Calculated properties

Cd₂Ba₇Te₈ in R3̄m
functional: r²SCAN+rVV10
volume per atom: 41 Å³ per atom

galenobismutite (Bi₂PbS₄)
functional: r²SCAN+rVV10
theoretical density: 7.17 g cm⁻³
energy relative to the most stable decomposition products: -4 meV atom⁻¹
cohesive energy: 3.43 eV/atom
experiment: density = 6.9 g/cm³ (galenobismutite)

Bi₄LiNa₃Se₈ in R3̄m
functional: HSE06
theoretical energy gap: 1.7 eV

trirutile zinc tantalate
functional: G0W0 with spin-orbit coupling
theoretical energy gap: 4.8 eV
experiment: ZnTa2O6 (Pbcn): band gap = 4.36 eV

WSc₄C₄Te in R3̄m
functional: r2SCAN
volume per atom: 14 Å³ per atom

HgAg₂GeTeS₃ in Cm
functional: r²SCAN+rVV10
net magnetic moment μ: 0.0 Bohr magnetons per atom

LaAcAl2O6 in Fm-3m, (110) surface
functional: r2SCAN
ionization energy: 6.2 eV

ZrCa₂O₄ in Pbca
functional: r2SCAN
shear modulus: 64 GPa
modulus of elasticity in tension: 165 GPa

Y₅Ge₄Se₁₄ in P1
functional: r²SCAN+rVV10
volume per atom: 24 Å³ per atom

SrCu2Si in P63/mmc, (0001) surface
functional: r2SCAN
WF: 2.7 eV

TaRuAs in F-43m
functional: r2SCAN
formation enthalpy: -0.5 eV/atom

SnTa₄B₄ in Immm
functional: r2SCAN
formation enthalpy: -0.7 eV/atom

Ba6SnO2 in C2/m, (001) surface
functional: RPBE
nitrogen adsorption energy calculated with the RPBE functional: -0.29 eV

HfNi4As2 in P42/mnm, (110) surface, no spin
functional: r2SCAN
γ_surf: 1.5 J m⁻²

Zn₃Ta₈ in C2/m, (001) surface plane
functional: r2SCAN
γ_surf: 1.3 J m⁻²

ZrB (zirconium monoboride) in R3̄m
functional: r²SCAN+rVV10
formation enthalpy: -0.8 eV/atom

CsNb3O8 in Cmcm, (010) surface
functional: the study of adsorption in HSE06 (starting from r²SCAN's structures)
OH adsorption energy (HSE06): 2.50 eV

Zn₄Pt₃Ni in P2/m
functional: r2SCAN
bulk modulus K: 188 GPa

Ta₂NaKO₆ in R3m
functional: HSE06
net magnetic moment μ: 0.0 Bohr magnetons per atom

CaSrI₄ in P2/c
functional: r²SCAN+rVV10
net magnetic moment μ: 0.0 Bohr magnetons per atom

IrCo₇Li₈C₃₂O₃₂ in P4̄3m
functional: HSE06
theoretical energy gap: 4.9 eV

Fe₃Nb₃Si₂ in R3̄m
functional: r2SCAN
bulk modulus K: 179 GPa

TiCu₂CaO₄ in C2/c
functional: HSE06
net magnetic moment μ: 0.0 Bohr magnetons per atom

CaTiO₃ (calcium titanate) in R3c, (022̄1) surface plane
functional: r2SCAN
γ_surf: 1.3 J m⁻²

Mg₄CsSbTe₃ in P2₁, (001) surface plane
functional: HSE06, as a correction to r²SCAN+rVV10
IP (HSE06): 6.84 eV
electron affinity χ of the lowest-energy surface calculated with HSE06: 4.26 eV

VS₂ (vanadium disulfide) in P31m
functional: r²SCAN+rVV10
bulk modulus K: 44 GPa

Zr₂Th in P6/mmm
functional: r2SCAN
volume per atom: 27 Å³ per atom

Ta₂Zr₄BeBr₁₂ in P1̄
functional: r²SCAN+rVV10
net magnetic moment μ: 0.0 Bohr magnetons per atom

GdK₂Br₅ in Pnma
functional: r2SCAN
formation enthalpy: -2.1 eV/atom

Ti₃H in P3̄m1
functional: r2SCAN
bulk modulus K: 122 GPa

Mg₃Si₄O₁₂ in P1̄
functional: HSE06
theoretical energy gap: 5.7 eV

TaLu₂C₂Sb in P6₃/mmc
functional: r2SCAN
shear modulus: 92 GPa
modulus of elasticity in tension: 228 GPa